Task: estimate the r2SCAN+U result for CoGa2TiO6 (No. 146) (600 K).
Answer: κ_L along a 3.7 W m-1 K-1, lattice contribution to the b-axis thermal conductivity 3.7 W m-1 K-1 and c-axis phonon thermal conductivity k_ph 3.9 W m-1 K-1

Q: What does r2SCAN with spin–orbit coupling give for ZrNiH3 (Cmcm) (remark: The undoped crystal's own electrons and holes change the coefficient by 10 μV/K or more up to 10²¹ per cm³ at 300 K, up to 10²¹ at 600 K and up to 10²¹ at 900 K, and the second set's often at heavier doping and lower temperature too. Those values hang on the overlap, and on giving electrons and holes the same relaxation time. r2SCAN can close a real gap)?
A: The intrinsic c-axis conductivity per unit relaxation time (σ_c/τ) at T = 300 K is 330 ×10¹⁸ per Ω m s, the intrinsic c-axis conductivity per unit relaxation time (σ_c/τ) at T = 600 K is 330 ×10¹⁸ per Ω m s and the intrinsic c-axis conductivity per unit relaxation time (σ_c/τ) at T = 900 K is 330 ×10¹⁸ per Ω m s.

Q: What does DFT-r2SCAN give for La3B2N4 (No. 71)?
A: The per-axis rms displacement of La atoms from equilibrium at 0 K is 0.032 Å, the per-axis rms displacement of B atoms from equilibrium at 0 K is 0.054 Å and the per-axis rms displacement of N atoms from equilibrium at 0 K is 0.057 Å.

Q: What does r2SCAN+U give for double perovskite barium manganese tungstate (600 K)?
A: The median phonon MFP for thermal transport is 6.4 nm, the median phonon group velocity (heat-carrying modes) is 2.6 km s⁻¹ and the κ-weighted median phonon relaxation time is 2.8 ps.

Task: estimate the DFT-r2SCAN result for Sr2Ca2P2O (No. 139) (300 K).
Answer: κ_lat 4.1 W m-1 K-1, isotope-pure lattice thermal conductivity (LTC) 4.1 W m-1 K-1, lattice thermal conductivity at a crystallite size of 100 nm 2.7 W m-1 K-1, lattice thermal diffusivity α_L 2.6 mm²/s, isochoric volumetric heat capacity 1.61 MJ/(m³ K) and heat-capacity-weighted anharmonic linewidth (% of frequency) 2.8

Q: What does PBEsol with spin–orbit coupling give for Sc3Ir2PdSn3 (No. 189)?
A: The electron-phonon coupling strength is 0.18, the proportion of the total e-ph coupling strength λ carried by the three lowest-lying branches is 35 %, the superconducting T_c is 0.00 K, the anisotropic superconducting transition temperature is 0.00 K, the γ (with electron-phonon mass enhancement) is 4.7 mJ/(K² mol of formula units) and the D(E_F) including both spins is 0.19 per eV per atom.

Q: What does DFT-HSE06 give for Ru2As3P (Pm)?
A: The ε_∞ is 16.4, the optical index n is 4.05, the birefringence is 0.421, the sub-bandgap reflectance is 0.365 and the electronic polarizability α_e is 19.5 Å³ per formula unit.

Q: What does HSE06 with spin–orbit coupling give for SnTeSe4 (No. 10)?
A: The S (undoped, highest-σ direction, 300 K) is 35 uV/K, the S (undoped, highest-σ direction, 600 K) is 14 uV/K, the S (undoped, highest-σ direction, 900 K) is 9 uV/K, the S (undoped, second-best conducting axis, 300 K) is 13 uV/K, the S (undoped, second-best conducting axis, 600 K) is 71 uV/K and the S (undoped, second-best conducting axis, 900 K) is 59 uV/K.

Q: What does r2SCAN+rVV10 give for Ba3GeO (Imma) (remark: has imaginary modes)?
A: The min. phonon freq. (imag. as negative) is -23 cm-1.

Task: estimate the r2SCAN+U result for cubic Mn3B7O13Br (remark: has imaginary modes; without LO-TO splitting).
Answer: ω_max(Γ) 1236 cm-1

Q: What does HSE06 with spin–orbit coupling give for electrons in Bi4Te3Se3 (Cm)?
A: The thermopower at 300 K for a doping level of 1e+18 cm⁻³ is -331 uV/K, the thermopower at 300 K for a doping level of 1e+19 cm⁻³ is -159 uV/K and the thermopower at 300 K for a doping level of 1e+20 cm⁻³ is -50 uV/K.

Q: What does HSE06 with spin–orbit coupling give for electron transport in Ca2ZnN2 (No. 139)?
A: The maximum PF/τ at 300 K is 21 ×10¹⁰ W/(m K² s), the maximum PF/τ at 600 K is 40 ×10¹⁰ W/(m K² s) and the maximum PF/τ at 900 K is 60 ×10¹⁰ W/(m K² s).

Q: What does HSE06 with spin–orbit coupling give for electron transport in CaRh2O4 (No. 227)?
A: The thermopower at 600 K for a doping level of 1e+18 cm⁻³ is -723 uV/K, the thermopower at 600 K for a doping level of 1e+19 cm⁻³ is -525 uV/K, the thermopower at 600 K for a doping level of 1e+20 cm⁻³ is -328 uV/K and the thermopower at 600 K for a doping level of 1e+21 cm⁻³ is -147 uV/K.

Q: What does DFT-r2SCAN give for Pd2Ga2Al (No. 164)?
A: The phonon contribution to the Helmholtz free energy (T = 50 K) is 30 meV per atom, the phonon contribution to the Helmholtz free energy (T = 100 K) is 26 meV per atom, the phonon contribution to the Helmholtz free energy (T = 200 K) is 6 meV per atom, the phonon contribution to the Helmholtz free energy (T = 298 K) is -24 meV per atom, the phonon contribution to the Helmholtz free energy (T = 600 K) is -160 meV per atom and the phonon contribution to the Helmholtz free energy (T = 1000 K) is -400 meV per atom.

Task: estimate the r2SCAN+U result for CuFeF6 (No. 148).
Answer: Cu c-axis RMS displacement at 298 K 0.069 Å, root mean square atomic displacement (Cu, ⊥ c, 298 K) 0.073 Å, Fe c-axis RMS displacement at 298 K 0.071 Å, root mean square atomic displacement (Fe, ⊥ c, 298 K) 0.076 Å, F c-axis RMS displacement at 298 K 0.106 Å and root mean square atomic displacement (F, ⊥ c, 298 K) 0.103 Å

Q: What does DFT-r2SCAN give for BaVO3Cl (Pnma) (at 300 K)?
A: The intragrain lattice thermal conductivity along a for a grain size of 100 nm is 1.2 W m-1 K-1, the phonon thermal conductivity in the b direction inside one 100 nm grain is 4.1 W m-1 K-1 and the intragrain lattice thermal conductivity along c for a grain size of 100 nm is 0.93 W m-1 K-1.